Neutral antisite Sc on the Au sublattice (Sc_{Au}) in Sc3Au2CuZn3 (P31m, #157) (27-atom supercell, referenced to the pure elements) was studied in GGA-PBEsol, where its formation energy E_f equals 2.79 eV. Within PET-OMat-S (machine-learned potential), a neutral S-on-Te antisite in Cd4S2SeTe (Amm2) (32-atom cell, from the pure elements) is found to have a formation energy E_f of -0.51 eV. A neutral Sn interstitial in K2SnSe3 (P-1) (36-atom cell, from the pure elements) was studied in AM05 (remark: doubtful: it includes the strain energy of another functional's geometry), where its formation energy E_f equals 0.66 eV. Within LDA, neutral antisite Se on the S sublattice (Se_{S}) (site 2 of 2) in Mg3S2Se (Cc, #9) (72-atom supercell, referenced to the pure elements) (remark: doubtful: the cell isn't fully relaxed) is found to have a formation energy E_f of 0.54 eV. Within r²SCAN, a neutral Ra vacancy in LiRaAgAs2 (I-4m2) (25-atom cell, from the pure elements) is found to have a formation energy E_f of 3.37 eV. Within PET-OMat-S (machine-learned potential), a neutral Xe interstitial (Xe_{i}) in Sr2AuGa4Ge3 (P-4m2, #115) (40-atom supercell, referenced to the pure elements) is found to have a formation energy E_f of 5.14 eV. Within r2SCAN+SOC, a neutral Hf-on-Nb antisite in LaHfNbN3 (P21/m) (24-atom cell, from the pure elements) (remark: doubtful: it includes the strain energy of another functional's geometry) is found to have a formation energy E_f of -0.75 eV. A neutral Cu-on-Al antisite (next to 4 Al, 6 Cu and 2 Zr) in ZrCu7Al5 (C2) (26-atom cell, from the pure elements) was studied in HSE (remark: doubtful: it includes the strain energy of another functional's geometry), where its formation energy E_f equals 0.85 eV. A neutral W vacancy defect (Vac_{W}) (site 2 of 2) in TaW2MoSe8 (Cm, #8) (24-atom supercell, referenced to the pure elements) was studied in r2SCAN+D3(BJ), where its formation energy E_f equals 3.62 eV. Within LDA, a neutral Hf vacancy defect (Vac_{Hf}) in ScHfN2 (R-3m, #166) (28-atom supercell, referenced to the pure elements) (remark: doubtful: it includes the strain energy of another functional's geometry) is found to have a formation energy E_f of 4.75 eV. Neutral interstitial B (B_{i}) in CaPt3B (P-31m, #162) (30-atom supercell, referenced to the pure elements) was studied in mBEEF (remark: doubtful: it includes the strain energy of another functional's geometry), where its formation energy E_f equals 0.05 eV. Neutral interstitial Ta (Ta_{i}) in Ca3TaN3 (Cmcm, #63) (28-atom supercell, referenced to the pure elements) was studied in GGA-PBEsol, where its formation energy E_f equals 5.03 eV. Within r²SCAN, a neutral Nb vacancy (site 2 of 3) in Nb3WV2C6 (Pm) (24-atom cell, from the pure elements) is found to have a formation energy E_f of 4.03 eV. Neutral interstitial La (La_{i}) in LaInF6 (Fm-3m, #225) (32-atom supercell, referenced to the pure elements) was studied in HSE (remark: doubtful: it includes the strain energy of another functional's geometry), where its formation energy E_f equals 0.80 eV. Within r²SCAN, a neutral Si vacancy defect (Vac_{Si}) (site 3 of 4) in SnSi7Ge8 (P-42m, #111) (32-atom supercell, referenced to the pure elements) is found to have a formation energy E_f of 2.73 eV. Within GGA-PBEsol, a neutral N vacancy defect (Vac_{N}) (site 4 of 4) in Ga5AlN6 (Pmm2, #25) (48-atom supercell, referenced to the pure elements) is found to have a formation energy E_f of 3.87 eV. Within SOGGA, neutral interstitial Se (Se_{i}) in Sc4CSe3 (Cmmm, #65) (32-atom supercell, referenced to the pure elements) (remark: doubtful: it includes the strain energy of another functional's geometry) is found to have a formation energy E_f of 1.26 eV. Within GAM, neutral interstitial Zn (Zn_{i}) in BaZnGa (Pnma, #62) (24-atom supercell, referenced to the pure elements) (remark: doubtful: it includes the strain energy of another functional's geometry) is found to have a formation energy E_f of 2.43 eV. Within PET-MAD-S 1.6 (machine-learned potential), a neutral Ge vacancy defect (Vac_{Ge}) in BaRh3Ge2 (Imma, #74) (36-atom supercell, referenced to the pure elements) is found to have a formation energy E_f of 2.95 eV. A neutral Pd vacancy defect (Vac_{Pd}) (site 2 of 4) in YPd9In2 (P4/mmm, #123) (24-atom supercell, referenced to the pure elements) was studied in HSE (remark: doubtful: it includes the strain energy of another functional's geometry), where its formation energy E_f equals 1.25 eV. Within PET-OMat-S (machine-learned potential), a neutral S vacancy in antifluorite Li2S (Fm-3m) (48-atom cell, S-rich) is found to have a formation energy E_f of 4.89 eV. Within PET-OMat-S (machine-learned potential), a neutral Zr vacancy defect (Vac_{Zr}) (4-fold site) in Zr6PtGe2 (P31m, #157) (27-atom supercell, referenced to the pure elements) is found to have a formation energy E_f of 2.09 eV. Within MACE-MPA-0 (machine-learned potential), neutral antisite Zn on the Cd sublattice (Zn_{Cd}) in MgCd6ZnSe8 (I-4m2, #119) (32-atom supercell, referenced to the pure elements) is found to have a formation energy E_f of -0.07 eV. A neutral Te vacancy (next to 6 Y) in CaY2Te3 (P-3m1) (24-atom cell, from the pure elements) was studied in MS0 (remark: doubtful: it includes the strain energy of another functional's geometry), where its formation energy E_f equals 3.54 eV. A neutral H interstitial (H_{i}) in TaNbC2 (P-1, #2) (32-atom supercell, referenced to the pure elements) was studied in HSE (remark: doubtful: it includes the strain energy of another functional's geometry), where its formation energy E_f equals 1.84 eV. Within BEEF-vdW, a neutral Xe interstitial (Xe_{i}) in CsAgSnCl6 (P312, #149) (27-atom supercell, referenced to the pure elements) (remark: doubtful: it includes the strain energy of another functional's geometry) is found to have a formation energy E_f of 0.35 eV. A neutral Si vacancy defect (Vac_{Si}) (site 1 of 2) in Ge7Si (Pm, #6) (32-site supercell, μ_Si at the Si-rich limit) was studied in PET-OMat-S (machine-learned potential), where its formation energy E_f equals 2.29 eV. A neutral Zr vacancy defect (Vac_{Zr}) in a sheet of ZrI2 (36-site supercell, μ_I at the I-rich limit) was studied in GGA-PBEsol, where its formation energy E_f equals -1.94 eV. Within N12, a neutral Sr vacancy defect (Vac_{Sr}) in BaSrGe2 (Pmc21, #26) (32-atom supercell, referenced to the pure elements) (remark: doubtful: it includes the strain energy of another functional's geometry) is found to have a formation energy E_f of 1.90 eV. A neutral As vacancy defect (Vac_{As}) (next to 4 In) in In3AlP2As2 (P3m1, #156) (32-atom supercell, referenced to the pure elements) was studied in SCAN+rVV10 (remark: doubtful: it includes the strain energy of another functional's geometry), where its formation energy E_f equals 2.40 eV. Within HSE, neutral antisite Pd on the Si sublattice (Pd_{Si}) in BaPdSnSi2 (I4mm, #107) (25-atom supercell, referenced to the pure elements) (remark: doubtful: it includes the strain energy of another functional's geometry) is found to have a formation energy E_f of -0.37 eV. A neutral Sn vacancy defect (Vac_{Sn}) (7-fold site) in Rh3Sn7 (Im-3m, #229) (40-site supercell, μ_Sn at the Sn-rich limit) was studied in PET-OMat-S (machine-learned potential), where its formation energy E_f equals 0.54 eV.